Computed values

[HSE06] interstitially incorporated O2 molecule in amorphous indium-zinc oxide (In:Zn molar ratio of 1:1), at a site beside a void where it rests at charge 0 as a triplet O2 molecule, with O–In at 2.58 Å and O–Zn at 2.19 Å (remark: a learned potential made the glass; not checked against measurements, and a related check on crystals missed; one site in one model; includes a lasting rearrangement of the glass): (-/2-) charge transition level below the CBM = 0.03 eV
[r²SCAN+rVV10] free-standing hexagonal BN monolayer with one B atom replaced by Y (remark: the electrons may not be bound; the conduction band edge is a weakly bound state; such values missed their lab check): (0/-) charge transition level below the CBM = 1.00 eV